Calculated properties

At the r²SCAN level, Ag₁₆Cd₇MoO₃₂Si₈ (P1, no. 1) shows a magnetic moment of 0.00 μB/atom.
According to r²SCAN, ZnNiAl4O8 (F-43m) (remark: the magnetic order is undecided) has a magnetic moment of 0.14 μB/atom.